DFT results

At the HSE06 level, silver interstitial close to the amorphous HfO$_2$/amorphous InGaZn$_4$O$_7$ interface (depth 3.7 Å in amorphous InGaZn$_4$O$_7$ measured from interface 2, bonds to 4 O in the +5 charge state and to 3 O and 3 Zn in the +1 state) (remark: one site in one model; a metastable level; the glass itself may hold the carrier; includes a wider rearrangement of the stack; involves a charge at which the stack's own anions bond to each other; the defect moves or rebonds away from this site; not converged with the cell's size; its depth differs with its charge; includes rebonding) shows a vertical CTL (+5 → +4) referenced to the VBM of a-InGaZn$_4$O$_7$ of 2.15 eV, an E(q = +4, geometry of q = +5) − E(q = +4, relaxed geometry) of 1.26 eV and a ΔQ = (Σ m$_i$ ΔR_i²)^½ between charge states +5 and +4 of 13.4 amu^½ Å.
According to HSE06, carbon interstitial close to the amorphous Al$_2$O$_3$/amorphous InGaZn$_4$O$_7$ interface (host: amorphous Al$_2$O$_3$, depth from interface 2: 2.0 Å, coordination at charge +2: 1 Al + 2 O, at charge 0: 2 Al + 1 O) (remark: one site in one model; one charge is only metastable; not converged with the cell's size; this method missed its lab check; includes rebonding) has a vertical CTL (0 → +1) referenced to the VBM of a-InGaZn$_4$O$_7$ of 0.62 eV, an E(q = +1, geometry of q = 0) − E(q = +1, relaxed geometry) of 2.01 eV and a ΔQ = (Σ m$_i$ ΔR_i²)^½ between charge states +1 and 0 of 5.5 amu^½ Å.